DFT results

intermediate complex in the ligand exchange Ga(C2H5)3 + Ga(CH3)3 → Ga(C2H5)2(CH3) + Ga(C2H5)(CH3)2 in the gas phase, 2S+1 = 1, bonds present: old and new, off-path structure by ωB97X-D3(BJ) => bond distance d_Ga–C of the longer bond created by the reaction 2.35 Å, gallium–carbon Mayer bond order for the longer bond formed during the reaction 0.35
gaseous GaMe2(hmds)⁻, doublet, anion of: (bis(trimethylsilyl)amido)dimethylgallium by ωB97X-D3(BJ) => gallium–carbon distance (centre to ligand) 2.033 Å, Ga–N distance 2.006 Å, C–Ga–C angle 115 degrees, minimum bond angle θ(C–Ga–N) 107 degrees, max. bond angle C-Ga-N 109 degrees